Cd2 Mg2 Se1 Te3 in C2 / r2SCAN+rVV10 / mean on-site interatomic force constant (IFC) for Mg: 85 N/m / mean on-site interatomic force constant (IFC) for Cd: 79 N/m / mean on-site interatomic force constant (IFC) for Te: 102 N/m / mean on-site interatomic force constant (IFC) for Se: 106 N/m
As2 Fe1 in Pnnm / r²SCAN / mean on-site interatomic force constant (IFC) for Fe: 258 N/m / mean on-site interatomic force constant (IFC) for As: 205 N/m
Co1 Li1 N2 Sr2 in P42/mnm / r²SCAN / mean on-site interatomic force constant (IFC) for Li: 56 N/m / mean on-site interatomic force constant (IFC) for Sr: 106 N/m / mean on-site interatomic force constant (IFC) for Co: 226 N/m / mean on-site interatomic force constant (IFC) for N: 163 N/m
F12 K1 Li4 Pd3 in Im-3 / r²SCAN / mean on-site interatomic force constant (IFC) for K: 60 N/m / mean on-site interatomic force constant (IFC) for Li: 44 N/m / mean on-site interatomic force constant (IFC) for Pd: 399 N/m / mean on-site interatomic force constant (IFC) for F: 116 N/m
Fe1 In2 O6 Sc1 in R3 / r2SCAN+U / mean on-site interatomic force constant (IFC) for Fe: 230 N/m / mean on-site interatomic force constant (IFC) for Sc: 248 N/m / mean on-site interatomic force constant (IFC) for In: 259 N/m / mean on-site interatomic force constant (IFC) for O: 186 N/m
columbite-type ZnV2O6 / r²SCAN / mean on-site interatomic force constant (IFC) for Zn: 126 N/m / mean on-site interatomic force constant (IFC) for V: 526 N/m / mean on-site interatomic force constant (IFC) for O: 238 N/m
N2 Sc3 in P-3m1 / r²SCAN / mean on-site interatomic force constant (IFC) for Sc: 197 N/m / mean on-site interatomic force constant (IFC) for N: 184 N/m
GdVO4 in I41/amd / r²SCAN / mean on-site interatomic force constant (IFC) for Gd: 205 N/m / mean on-site interatomic force constant (IFC) for V: 813 N/m / mean on-site interatomic force constant (IFC) for O: 239 N/m
MgCr2S4 in Fd-3m / r²SCAN / mean on-site interatomic force constant (IFC) for Mg: 114 N/m / mean on-site interatomic force constant (IFC) for Cr: 195 N/m / mean on-site interatomic force constant (IFC) for S: 148 N/m
Mg1 Pt2 Sb2 Zr1 in I-42d / r²SCAN / mean on-site interatomic force constant (IFC) for Mg: 74 N/m / mean on-site interatomic force constant (IFC) for Zr: 206 N/m / mean on-site interatomic force constant (IFC) for Pt: 151 N/m / mean on-site interatomic force constant (IFC) for Sb: 161 N/m
ZrRuTe in F-43m / r²SCAN / mean on-site interatomic force constant (IFC) for Zr: 188 N/m / mean on-site interatomic force constant (IFC) for Ru: 194 N/m / mean on-site interatomic force constant (IFC) for Te: 182 N/m
Sc2(TeO3)3 in P63/m / r²SCAN / mean on-site interatomic force constant (IFC) for Sc: 257 N/m / mean on-site interatomic force constant (IFC) for Te: 534 N/m / mean on-site interatomic force constant (IFC) for O: 224 N/m